{"formula": "hexagonal Rh6MgAs4", "sg": "P-6m2", "case": "relaxed using the r2SCAN functional", "xc": "r2SCAN + SOC + Boltzmann transport with a constant mean free path", "remark": "the same calculation in r2SCAN missed its lab check", "weak-field ordinary Hall coefficient at 295 K with the magnetic field along the a axis [×10⁻¹⁰ m³/C]": 0.629, "ordinary weak-field Hall coefficient at 295 K with the field along the c axis (negative for electron-like carriers) [×10⁻¹⁰ m³/C]": 8.29, "direction-averaged initial slope dρ_H/dB of the ordinary Hall resistivity at 295 K (negative if electron-like) [×10⁻¹⁰ m³/C]": 3.18}
{"formula": "filled skutterudite Fe4LaP12", "case": "relaxed using the r2SCAN functional", "xc": "LAK + Boltzmann transport with a constant relaxation time", "remark": "the same calculation in r2SCAN missed its lab check on Hall coefficients for a constant mean free path", "ordinary Hall effect (OHE) coefficient at 295 K (weak field, negative for electrons) [×10⁻¹⁰ m³/C]": 11.8}
{"formula": "W2N", "sg": "I41/amd", "case": "r2SCAN structure", "xc": "HSE06 + Boltzmann transport with a constant mean free path", "remark": "the same calculation in r2SCAN missed its lab check; the lattice has imaginary phonons at 295 K in one or more functionals", "weak-field ordinary Hall coefficient at 295 K with the magnetic field along the a axis [×10⁻¹⁰ m³/C]": -2.25, "ordinary weak-field Hall coefficient at 295 K with the field along the c axis (negative for electron-like carriers) [×10⁻¹⁰ m³/C]": -1.34, "direction-averaged initial slope dρ_H/dB of the ordinary Hall resistivity at 295 K (negative if electron-like) [×10⁻¹⁰ m³/C]": -1.95}
{"formula": "LaRh2P2", "sg": "P4/nmm", "case": "r2SCAN structure", "xc": "PBEsol + Boltzmann transport with a constant mean free path", "remark": "the same calculation in r2SCAN missed its lab check; so anisotropic that a polycrystal's value can lie far from the mean", "weak-field ordinary Hall coefficient at 295 K with the magnetic field along the a axis [×10⁻¹⁰ m³/C]": 6.20, "ordinary weak-field Hall coefficient at 295 K with the field along the c axis (negative for electron-like carriers) [×10⁻¹⁰ m³/C]": 4.60, "direction-averaged initial slope dρ_H/dB of the ordinary Hall resistivity at 295 K (negative if electron-like) [×10⁻¹⁰ m³/C]": 5.67}